## ScMn2Ga5 (I4/mmm)
r2SCAN meta-GGA results
net magnetic moment: 0.00 μB/atom

## orthorhombic HfPtZn (Cmcm)
r2SCAN meta-GGA results
net magnetic moment: 0.00 μB/atom

## orthorhombic FeB2 (Pnma)
r2SCANh results
net magnetic moment: 0.00 μB/atom

## orthorhombic Ti3CuGa2 (Cmmm)
r2SCAN meta-GGA results
net magnetic moment: 0.00 μB/atom

## orthorhombic Ag2PbGeS4 (Ama2)
r2SCAN meta-GGA results
net magnetic moment: 0.00 μB/atom

## Y3Cu2Ga (P-3m1)
r2SCAN+rVV10 results
net magnetic moment: 0.00 μB/atom

## tetragonal TiMnPt2 (P4/mmm)
r2SCAN meta-GGA results
net magnetic moment: 0.16 μB/atom

## monoclinic Ag16Hg7FeSn8Se32 (Cm)
r2SCAN+rVV10 results
remark: the magnetic order is undecided
net magnetic moment: 0.06 μB/atom